## a-Si:H supercell of composition H12Si108 (hydrogen atomic fraction 10%), one H2 molecule, at one cell's bottleneck, in a ring of 13 Si atoms, centred 1.4 Å from the nearest atom of the undisturbed glass, closest contact H to H 1.62 Å
r²SCAN+rVV10 results
remark: a learned potential made the glass; for the intact gas, which may also react with the glass
length of the hop over the barrier: 5.4 Å
largest net move of an atom of the glass in the hop over the barrier: 0.1 Å
barrier of that single hop from its shallower side (at coarser settings): 0.86 eV
barrier of that single hop from its deeper side (at coarser settings): 0.87 eV

## Sc2O3 (amorphous), one Ne atom, at one cell's bottleneck, in a ring of 4 Sc and 4 O atoms, centred 1.54 Å from the nearest atom of the undisturbed glass, closest contact Ne to Sc 2.23 Å
r²SCAN+rVV10 results
remark: a learned potential made the glass; bonds of the glass change
length of the hop over the barrier: 3.7 Å
largest net move of an atom of the glass in the hop over the barrier: 1.1 Å
barrier of that single hop from its shallower side (at coarser settings): 1.07 eV
barrier of that single hop from its deeper side (at coarser settings): 2.09 eV

## InGaZnO4 (amorphous), one Ne atom, at one cell's bottleneck, in a ring of 2 Ga, 2 In, 1 Zn and 5 O atoms, centred 1.46 Å from the nearest atom of the undisturbed glass, closest contact Ne to O 2.22 Å
r²SCAN+rVV10 results
remark: a learned potential made the glass; bonds of the glass change; the top is approximate, as no saddle converged
length of the hop over the barrier: 5.3 Å
largest net move of an atom of the glass in the hop over the barrier: 0.4 Å
barrier of that single hop from its shallower side (at coarser settings): 1.24 eV
barrier of that single hop from its deeper side (at coarser settings): 2.16 eV

## TiSi2O6 (amorphous), one Cl2 molecule, at one cell's bottleneck, in a ring of 4 Ti, 5 Si and 9 O atoms, centred 2.2 Å from the nearest atom of the undisturbed glass, closest contact Cl to O 2.61 Å
r²SCAN+rVV10 results
remark: a learned potential made the glass; bonds of the glass change; for the intact gas, which may also react with the glass; counted from a lower form of the glass; a lower path may be missing
length of the hop over the barrier: 1.7 Å
largest net move of an atom of the glass in the hop over the barrier: 0.9 Å
barrier of that single hop from its shallower side (at coarser settings): 0.66 eV
barrier of that single hop from its deeper side (at coarser settings): 0.95 eV

## Ta2O5 (amorphous), one Kr atom, at one cell's bottleneck, in a ring of 8 Ta and 8 O atoms, centred 1.63 Å from the nearest atom of the undisturbed glass, closest contact Kr to O 2.58 Å
r²SCAN+rVV10 results
remark: a learned potential made the glass; bonds of the glass change
length of the hop over the barrier: 4.8 Å
largest net move of an atom of the glass in the hop over the barrier: 1.5 Å
barrier of that single hop from its shallower side (at coarser settings): 0.78 eV
barrier of that single hop from its deeper side (at coarser settings): 2.22 eV

## As2Se3 (amorphous), one HF molecule, in the limiting constriction of one cell, whose centre lies 2.06 Å from the nearest atom of the undistorted network, shortest contact 2.03 Å for H···Se
r²SCAN+rVV10 results
remark: a learned potential made the glass; a lower path may be missing
length of the hop over the barrier: 3.6 Å
largest net move of an atom of the glass in the hop over the barrier: 1.0 Å
barrier of that single hop from its shallower side (at coarser settings): 0.20 eV
barrier of that single hop from its deeper side (at coarser settings): 0.58 eV

## amorphous La2Si2O7, one H2 molecule, at one cell's bottleneck, in a ring of 2 La, 3 Si and 5 O atoms, centred 1.76 Å from the nearest atom of the undisturbed glass, closest contact H to O 1.96 Å
r²SCAN+rVV10 results
remark: a learned potential made the glass; a structure isn't fully relaxed; the top is approximate, as no saddle converged
length of the hop over the barrier: 3.2 Å
largest net move of an atom of the glass in the hop over the barrier: 0.4 Å
barrier of that single hop from its shallower side (at coarser settings): 0.60 eV
barrier of that single hop from its deeper side (at coarser settings): 0.65 eV

## Hf2Si2O5N2 (amorphous), one H2 molecule, at one cell's bottleneck, in a ring of 1 Hf, 5 Si, 4 N and 2 O atoms, centred 1.98 Å from the nearest atom of the undisturbed glass, closest contact H to O 2.15 Å
r²SCAN+rVV10 results
remark: a learned potential made the glass
length of the hop over the barrier: 3.7 Å
largest net move of an atom of the glass in the hop over the barrier: 0.2 Å
barrier of that single hop from its shallower side (at coarser settings): 0.55 eV
barrier of that single hop from its deeper side (at coarser settings): 0.82 eV

## borosilicate glass with a 4:15 molar ratio of boron to silicon (model composition Si30B8O72), one NH3 molecule, at one cell's bottleneck, in a ring of 7 Si, 1 B and 8 O atoms, centred 1.77 Å from the nearest atom of the undisturbed glass, closest contact H to O 2.14 Å
r²SCAN+rVV10 results
remark: the glass is a bond-switching model; a lower path may be missing
length of the hop over the barrier: 4.2 Å
largest net move of an atom of the glass in the hop over the barrier: 0.4 Å
barrier of that single hop from its shallower side (at coarser settings): 0.82 eV
barrier of that single hop from its deeper side (at coarser settings): 1.65 eV

## Si-rich hydrogenated amorphous silicon nitride (a-SiN:H, 13 at.% H, Si52N56H16 supercell), one N2 molecule, at one cell's bottleneck, in a ring of 6 Si and 3 N atoms, centred 1.44 Å from the nearest atom of the undisturbed glass, closest contact N to N 2.18 Å
r²SCAN+rVV10 results
remark: the glass is a bond-switching model; for the intact gas, which may also react with the glass; the gas is partly an ion, which semilocal DFT favours
length of the hop over the barrier: 6.4 Å
largest net move of an atom of the glass in the hop over the barrier: 1.3 Å
barrier of that single hop from its shallower side (at coarser settings): 2.13 eV
barrier of that single hop from its deeper side (at coarser settings): 3.14 eV